According to r2SCAN-D4//ωB97X-D3(BJ), e + AlCl3(NH3) → Cl + AlCl2(NH3)+ + 2e (dissociative ionization, gas phase) (remark: not checked against measurements) has a thermodynamic threshold (T = 0 K) of 11.48 eV.
According to RPBE, the Σ27 (552)[1-10] symmetric tilt grain boundary in bcc Ta (remark: not checked against measurements; may depend on the cell's size) has a work of separation of 3.71 J m-2.
At the ωB97X-D3(BJ) level, the reactant complex of the gas-phase abstraction Cu(acac)2 + OH → Cu(CH3C(O)CHC(CH2)O)(acac) + H2O (triplet; acac: acetylacetonate) shows a r(C–H) of the scissile bond of 1.10 Å, a C-H Mayer bond order (bond broken by the reaction) of 0.95, a distance between the O and H atoms that become bonded in the reaction of 3.69 Å and a Mayer bond order of the O–H bond formed in the reaction of 0.00.
According to GGA-PBEsol, nonpolar o-HfO2 (Pbcn) with a cation-site Sn fraction of 6.25% and uncompensated vacancies on 1.56% of the O sites (zero external stress, random alloy modelled by one Hf30Sn2O63 SQS) (remark: not checked against measurements) has a shortest axis of the pseudocubic unit cell of 4.905 Å, an intermediate pseudo-cubic cell parameter of 5.199 Å and a largest pseudocubic lattice parameter of 5.707 Å.
At the HSE06-D3(BJ)//r2SCAN+rVV10 level, the reaction Hf(C2H5)2* + F* + C2H6(g) → Hf(C2H5)3* + HF(g) at a top Hf atom (originally bonded to 6 F) on amorphous HfF4 (1.39 nm^2 surface supercell) (remark: not checked against measurements; one site of one small amorphous model) shows a reaction energy ΔE for taking up the ligand of 2.91 eV.
At the CCSD(T)//ωB97X-D3(BJ) level, the gas-phase dissociative electron attachment e⁻ + TiCl4 → TiCl3⁻ + Cl (remark: not checked against measurements; a large triples correction) shows a thermodynamic threshold (T = 0 K) of 2.00 eV.
At the PBEsol ΔSCF on r2SCAN+rVV10 geometries level, an O atom (bonded to H and O) of intact adsorbed H2O2 on bare, unpassivated NiSi(010) (space group No. 62, Pnma setting, b shortest) (adsorption density 0.89 nm⁻²) (remark: not checked against measurements; the thin slab distorts; the surface is metastable, as it has a lower form; at best metastable, as a reacted form is lower) shows a shift in oxygen 1s binding energy from that of oxygen bonded to hydrogen and oxygen in H2O2 vapour, once the work function of the surface without the adsorbate is added of -4.54 eV.
At the r²SCAN level, the V(Ca) defect in Al2Ca in Fd-3m, no. 227 (remark: this method missed its lab check on diffusion in compounds) shows an effective E_f of the defect in stoichiometric material at 300 °C of 1.46 eV.
According to r2SCAN+rVV10, one NH3 molecule on free-standing pristine hexagonal bilayer SiO2 (at the transition state for passing through) has a guest harmonic frequency ω (highest mode, sheet held rigid) of 3649 cm⁻¹, a 2nd largest harmonic wavenumber from the guest-only partial Hessian (sheet frozen) of 3625 cm⁻¹, a fixed-sheet ν̃_harm of the 3rd highest guest mode of 3529 cm⁻¹, a 4th highest harmonic wavenumber of the guest species (membrane atoms fixed) of 1701 cm⁻¹, a 5th highest harmonic wavenumber of the guest species (membrane atoms fixed) of 1666 cm⁻¹ and a 6th highest harmonic wavenumber of the guest species (membrane atoms fixed) of 1160 cm⁻¹.
At the RPBE//r2SCAN+rVV10 level, the reaction AsH3(g) → AsH2* + H* (dissociative adsorption) at the two atoms of one dimer (bare Ge and bare Ge) on clean Si(001)-(2×1) whose top two atomic layers are Ge (periodic surface cell, 2.36 nm²) (remark: r2SCAN+rVV10 missed its lab check on barriers) shows an Ea from the adsorbed state of 0.79 eV, an ETS − E(separated reactants) of 0.61 eV and a ΔE‡_rev of 1.55 eV.
According to GGA-PBEsol, A15 Mo3Ge (geometry optimized at the r²SCAN level) has a ρ₀λ figure of merit in the constant-mean-free-path approximation of 9.51 ×10⁻¹⁶ Ω m².
According to r²SCAN, the H(i) defect in scandium trialuminide in Pm-3m, no. 221 (most favorable position, H surrounded by 2 Al and 2 Sc atoms) (remark: rough, from a coarse k-mesh) has a relaxation volume ΔV_rel of 2.7 Å³.